First-principles data

## Ir2La2Ge2C in C2/m
r2SCAN meta-GGA results
bulk modulus: 104 GPa

## Sc5Pd4Ag in P4/mmm
r2SCAN meta-GGA results
reflectance (450 nm): 23 %
reflectance (550 nm): 38 %
reflectance (633 nm): 57 %
reflectance (650 nm): 60 %

## Mn in I4/mmm
r2SCAN meta-GGA results
interband ε2 (3 eV): 6.6
interband ε2 (5 eV): 10

## normal spinel TiMg2O4
r2SCAN meta-GGA results
elastic constant (C11): 263 GPa
elastic constant (C12): 119 GPa
elastic constant (C44): 102 GPa

## VNpCsCl6 in P312
r2SCAN+U results
quadrupole coupling size (V): 0.461 MHz
highest NQR line (V): 0.099 MHz
field gradient Vzz (Cl): -5.16 ×10²¹ V/m²
field gradient's asymmetry (Cl): 0.91
quadrupole coupling size (Cl): 10.2 MHz
highest NQR line (Cl): 5.76 MHz

## AlZnY2 in Fm-3m
r2SCAN meta-GGA results
volume: 23.1 Å³/atom

## RhCrV in P4/nmm
r2SCAN meta-GGA results
net moment: 0.00 μB/atom

## Mo2MgCaO8 in I-4m2
r2SCAN shifted to the HSE06 gap results
refractive index at long wavelengths: 1.97
electronic permittivity: 3.88
refractive index at 589 nm: 2.01
birefringence at long wavelengths: 0.097
birefringence at 589 nm: 0.104
Abbe number: 31

## Rh4SrAs3 in P4/mmm
r2SCAN meta-GGA results
nearest neighbours (Rh–As): 2.42 Å
nearest neighbours (Sr–As): 3.30 Å

## Bi2EuS4 in Pnma
r2SCAN meta-GGA results
energy of formation: -1.00 eV/atom

## Ca3Pt2 in P-3m1
r2SCAN meta-GGA results
electrons per atom (filled shells, Pt 5d): 9.5
band centre from the Fermi level (filled shells, Pt 5d): -2.84 eV

## V2Nb4Si5 in Ibam
r2SCAN meta-GGA results
interband ε2 (0.5 eV): 80
interband ε2 (0.75 eV): 53
interband ε2 (1 eV): 36
interband ε2 (1.25 eV): 31
interband ε2 (1.5 eV): 23
interband ε2 (2 eV): 19